HSE06-D3(BJ)//r2SCAN+rVV10 run on (101)-oriented α-cristobalite SiO2 with 4.9 single surface silanol groups per square nanometer, etch step (*O)3SiCl + HF(g) + H2O(g) → (*O)2SiClF + *OH + H2O(g) (HF breaking the Si-O back bond, with H2O as the proton's relay), lateral cell size: 1.63 nm² (remark: r2SCAN+rVV10 missed its lab check on barriers; a higher saddle may lie on the way; a lower path may exist) finished: ΔE‡ relative to the adsorbed reactants = 1.72 eV, transition-state energy minus the sum of the isolated reactant energies = 0.40 eV, backward activation energy Ea,b (adsorbed products as reference) = 0.53 eV
r2SCAN+rVV10 run on clean Si(001)-2×1 with rebonded SB steps, reaction SiH3CH3(g) → SiH2CH3* + H* (dissociative adsorption) at the two atoms of the upper terrace's last dimer (bare Si and bare Si), 4.73 nm² cell (remark: this method missed its lab check on barriers; a structure isn't fully relaxed; the steps were kept buckled, though a level form with spins is lower in some methods) finished: forward reaction barrier from the adsorbed state = 0.21 eV, max(Ej − Ei) over all states i and later states j of the reaction path = 0.21 eV